Simulation summary

PBE predicts that the potassium copper hydride KCuH3 (space group I4/mcm) (+3% biaxial strain parallel to (001)) has a lattice strain perpendicular to the (001) planes of -0.722 %. rev-vdW-DF2 predicts that tetragonal bismuth ferrite (+1.5% biaxial strain parallel to (001)) has a lattice strain perpendicular to the (001) planes of -2.031 %. PBE predicts that HfZrO4 (space group P-4m2) (+2.4% biaxial strain in the (001) plane) has a lattice strain perpendicular to the (001) planes of -0.843 %. PBEsol gives the Fe-Ni compound FeNi2 (space group I4/mmm) (+2.4% biaxial strain parallel to (001)) a lattice strain perpendicular to the (001) planes of -2.653 %.